{"compound": "Ge₂Te₃", "space_group": "R3̄m", "system": "(0001)-oriented surface", "method": "r2SCAN+rVV10", "E_vac − E_F [eV]": 5.00}
{"compound": "Pb2ZrTiO6", "space_group": "R3", "method": "DFT-HSE06", "theoretical minimum direct band gap [eV]": 3.93}
{"compound": "Sn2P2Se6", "space_group": "P21/c", "method": "strained cells' stresses (r2SCAN+rVV10)", "longitudinal elastic constant supplied to AMSET [GPa]": 45}
{"compound": "Zr₁₅VO₃₂", "space_group": "P1", "method": "DFT-r2SCAN", "formation enthalpy [eV atom⁻¹]": -3.65}
{"compound": "elpasolite Cs2NaScF6", "space_group": "Fm-3m", "method": "HSE06 with independent particles, at 193 nm", "refractive-index anisotropy Δn at 193 nm from the HSE06 electronic structure (when below the direct energy gap)": 0.000, "HSE06 refractive index at 193 nm (for photon energies below the direct gap)": 1.61}
{"compound": "HfZrO", "space_group": "P2₁/c", "system": "(122̄)-oriented surface", "method": "DFT-r2SCAN", "E_vac − E_F [eV]": 3.39}
{"compound": "CeNiTeO₆", "space_group": "P4₂nm", "system": "(100)-oriented surface", "method": "r2SCAN+U", "γ_surf [J/m2]": 1.04}
{"compound": "NiV₂S₄", "space_group": "C2/m", "method": "DFT-r2SCAN", "magnetization M [μ_B/atom]": 0.29}
{"compound": "CdBeTe₂", "space_group": "I4̄2d", "system": "temperature: 300", "method": "DFT-r2SCAN", "c-axis lattice thermal conductivity at 300 K from the Boltzmann transport equation with r2SCAN [W/(m·K)]": 5.86, "lattice thermal conductivity enhancement on isotopic purification at 300 K (r2SCAN) [%]": 2.69}
{"compound": "PdSnSe", "space_group": "P2₁3", "method": "Meep, on r2SCAN", "polarization extinction ratio (PER) of the wire grid at 248 nm [dB]": 24.1, "WGP transmission T (λ = 248 nm) [%]": 45}
{"compound": "La₂ZnO₄", "space_group": "Pnma", "method": "r2SCANh", "electronic dielectric constant": 3.65, "wavenumber of the lowest optical phonon at the Γ point [cm⁻¹]": 51, "highest Γ-point phonon frequency including LO–TO splitting [cm⁻¹]": 683}
{"compound": "KCuSn2", "space_group": "Cmcm", "method": "DFT-r2SCAN", "unscreened plasma frequency ω_p from the r²SCAN functional [eV]": 3.59, "ρ(300 K) for 8 nm × 8 nm wire from r2SCAN [μΩ-cm]": 48.6, "ρ_ph(77 K) from Ziman's formula with r2SCAN [μΩ-cm]": 7.32, "τ_Drude (300 K, r2SCAN) [fs]": 11.1, "r2SCAN phonon-limited TCR at 300 K [% per K]": 0.343, "ρ_max/ρ_min over crystal directions in r2SCAN": 4.72}